Within collision theory for hard spheres 5 Å across, the gas-phase oxidative addition IrCp + SiH2Cl2 → Ir(SiH2Cl)CpCl (remark: not checked against measurements; no saddle was found, and the real rate may be far lower; needs a change of spin, so may be far slower; may be far slower at low pressure) is found to have a log10 of the upper-bound rate coefficient in cm³/(molecule·s) at the high-pressure limit (HPL) for the singlet route at 100 °C of -9.6, a log10 of the upper-bound rate coefficient in cm³/(molecule·s) at the high-pressure limit (HPL) for the singlet route at 200 °C of -9.5, a log10 of the upper-bound rate coefficient in cm³/(molecule·s) at the high-pressure limit (HPL) for the singlet route at 300 °C of -9.5 and a log10 of the upper-bound rate coefficient in cm³/(molecule·s) at the high-pressure limit (HPL) for the singlet route at 400 °C of -9.5.
An H atom (neighbours In at 1.75 Å (which has 3 O); nearest O at 2.96 and 3.03 Å) at an O vacancy holding one H (charge +1; as H on metal; the missing O was bonded to 2 In and 1 Zn; nearest metals In at 2.1 Å, Zn at 2.5 Å, In at 2.6 Å, Zn at 2.9 Å and Zn at 3.7 Å) in low-density a-InGaZnO4 (ρ = 4.75 g/cm³) was studied in HSE06 on r²SCAN geometries (remark: such values missed their lab check, which had only other elements; a learned potential made the glass), where its electric quadrupole coupling constant C_Q of the ²H nucleus equals 0.063 MHz and its quadrupole asymmetry parameter η equals 0.01.
Within r²SCAN, a Ga atom (bonded to 4 O; 3.24 Å from the defect) at interstitial H (charge -1; as a hydroxyl; nearest metals In at 2.4 Å, Ga at 2.5 Å, In at 2.5 Å, In at 2.7 Å and Ga at 3.0 Å) in amorphous In-Ga mixed oxide with a molar In-to-Ga ratio of 1:1 (remark: not checked against measurements; a learned potential made the glass; metals trap two of the electrons, and in HSE06 such forms are almost never as stable as charge +1; includes a lasting rearrangement of the glass; without the cell's charged background, about 0.2 eV higher per unit of positive charge; with the core hole its sign may differ) is found to have a Ga 1s BE shift (initial state only) vs. mean Ga BE of the defect-free film of -0.30 eV and an initial-state chemical shift of the Ga 1s XPS binding energy from the same atom's defect-free value of -0.33 eV.
Within r²SCAN+rVV10, the etch step (*O)2SnF2 + H2O(g) → (*O)SnF2(OH) + *OH (H2O breaking the Sn-O back bond; once the site has reacted with 1 HF; Sn in place of the reacting Si atom; the site also has a dative bond to *OH) on α-cristobalite SiO2(101) with 4.9 single silanols per nm² (1.63 nm² cell) (remark: the saddle covers only part of the step; charges from the smooth valence density) is found to have a net Bader charge on the Sn atom involved in the reaction at the transition state of 2.68 e and a net Bader charge on the H atom involved in the reaction at the transition state of 0.64 e.
Within r²SCAN, a P-on-O substitution in cubic Sc2O3 (space group Ia-3) is found to have a Bader charge of the P atom in charge state +5 of 2.33 e, a Bader charge of the P atom in charge state +3 of 0.95 e, a Bader charge of the P atom in charge state +1 of -0.42 e and a Bader charge of the P atom in charge state -1 of -1.50 e.
Within LAK on r²SCAN geometries, an In atom (bonded to 5 O; to 6 O without the defect; 2.45 Å from the defect) at an O vacancy (charge 0; the missing O was bonded to 3 In and 1 Ga; nearest metals In at 2.1 Å, In at 2.1 Å, Ga at 2.2 Å, In at 2.4 Å and In at 2.6 Å) in In-Ga-Zn oxide (amorphous, 3:1:1 metal atomic ratio) (remark: such values missed their lab check, which had only other elements; a learned potential made the glass; it may ionize in a larger cell) is found to have a nuclear quadrupole interaction constant C_Q(¹¹⁵In) of 178 MHz.
Within DD-PBE0 on HSE06 geometries, As on Si's site next to interstitial C in 4H-SiC (space group P63mc) (4H polytype, charge 0, spin 1/2, on the hexagonal site of Si, about Cs symmetry, nucleus: As with 4 C at 1.77 to 1.93 Å, part of the defect, 1.77 Å from the atom with the most spin) (remark: the isotropic part lacks core polarization) is found to have a ⁷⁵As isotropic hfcc of -56.4 MHz and a ⁷⁵As dipolar hyperfine coupling A_dip (A∥ = A_iso + 2A_dip) of -4.69 MHz.
Within r²SCAN+rVV10, the 180° DW on (010) in o-HfO2 (Pca21) (tetragonal mode keeps its sign, polar-layer registry shifted by half a unit cell, lattice strain of -1.5% in a and 0% in b, normal to the polar direction) is found to have a d_mean(Hf) inside a domain of 2.136 angstrom, a d_mean(Hf) at the domain wall of 2.168 angstrom and a mean bond length of Hf at the moving wall's transition state of 2.215 angstrom.
Within RPBE//rev-vdW-DF2, the reaction Ru(EtCp)(dmpd)* + O* → Ru(cyclo[C(CHCH3)CHCHCHCH])(dmpd)* + OH* on Ru(10-11) (dmpd: 2,4-dimethylpentadienyl) is found to have an E_a relative to separately adsorbed reactants of 1.28 eV.
YPtGe (space group Pnma) (relaxed using the r2SCAN functional, b the shortest axis and c the longest) was studied in r²SCAN with spin–orbit coupling + Boltzmann transport with a constant mean free path (remark: the same calculation in r2SCAN missed its lab check; so anisotropic that a polycrystal's value can lie far from the mean), where its Hall carrier concentration n_H at 295 K (from the magnitude of the mean R_H) equals 2.58 ×10²² cm⁻³ and its Hall-effect mobility at 295 K per nm of carrier mean free path equals 1.30 cm² V⁻¹ s⁻¹.
B on Ga's site next to interstitial H in wurtzite GaN (space group P63mc) (in its lowest form at each charge) was studied in r²SCAN (remark: not checked against measurements), where its lowest principal value of the defect elastic dipole, q = +1, Fermi energy at the valence-band maximum (expansion positive) equals -12.9 eV, its intermediate principal double-force moment of the defect (elastic dipole, positive = expansive), charge +1, Fermi level at the top of the valence band equals -8.7 eV and its highest principal component of the elastic dipole tensor, P_max (charge state +1, Fermi level at the valence band maximum, positive for expansion of the host) equals 5.6 eV.
the elementary step MoOI4* → MoOI3* + I* on Si-terminated MoSi2(10-11) (hexagonal phase) was studied in rev-vdW-DF2 (remark: the saddle has no imaginary mode on a rigid slab; the saddle is mainly another motion than the bond's breaking; further bonds break past the saddle), where its Mo-I bond length in the transition state (breaking bond) equals 2.94 angstrom, its net Bader charge of the adsorbate at the transition state equals -1.98 e and its zero-point vibrational energy correction to the forward reaction barrier equals -0.01 eV.